Calculated properties

Ag₃AuGeSb₃ [No. 123] by vdW-DF-C09 (remark: doubtful: it includes the strain energy of another functional's geometry) → formation energy 0.3 eV atom⁻¹
CuInPd₄ [No. 12] by r2SCAN meta-GGA → formation energy -0.3 eV atom⁻¹
CaO₆Pd₂Sr [No. 38] by DFT (PBEsol) → formation energy -1.5 eV atom⁻¹
Ga5Sb3Se3 [Pmm2] by r2SCAN+rVV10 (remark: doubtful: it includes the strain energy of another functional's geometry) → formation energy -0.4 eV atom⁻¹
Ag₂SiTe₃ [No. 9] by DFT (PBEsol) → formation energy 0.0 eV atom⁻¹
KLi2AsBr6 [R-3] by PBEsol+D3 (remark: doubtful: it includes the strain energy of another functional's geometry) → formation energy -1.5 eV atom⁻¹
Cd4SeSTe2 [Pm] by MACE-MPA-0 (machine-learned potential) → formation energy -0.5 eV atom⁻¹
AsAu₃CsRb₂Sb [No. 160] by OFR2 → formation energy -0.5 eV atom⁻¹
CoFe₂Mn₃ [No. 35] by HSE06 hybrid DFT (remark: doubtful: it includes the strain energy of another functional's geometry) → formation energy 0.7 eV atom⁻¹
Al2PAs [P-6m2] by PBEsol+D3(BJ) (remark: doubtful: it includes the strain energy of another functional's geometry) → formation energy -0.3 eV atom⁻¹
AsC₃Ti₄ [No. 194] by r2SCAN+rVV10 (remark: doubtful: it includes the strain energy of another functional's geometry) → formation energy -1.1 eV atom⁻¹
In₃Rh₇ [No. 12] by DFT (PBEsol) → formation energy -0.2 eV atom⁻¹